LDA gives Li2SrNb2O7 (space group I4/mmm) a computed E_gap of 1.53 eV.